{"compound": "BaSrO4", "space_group": "Cmmm", "system": "-0.5% biaxial strain in the (100) plane", "method": "PBEsol+D3", "average volume per atom [Å^3/atom]": 15}